## low-density amorphous InGaZnO4 (5.24 g/cm³), O atom (bonded to 4 In; 2.97 Å from the defect) at an O vacancy (charge 0; the missing O was bonded to 2 In and 1 Ga; nearest metals In at 2.4 Å, In at 2.5 Å, Ga at 3.1 Å, Ga at 3.4 Å and In at 3.5 Å)
r2SCAN results
remark: not checked against measurements; a learned potential made the glass; with the core hole its sign may differ
initial-state O 1s binding-energy shift (relative to its element's mean in the defect-free film): 0.18 eV
initial-state O 1s binding-energy shift (relative to the same atom without the defect): 0.17 eV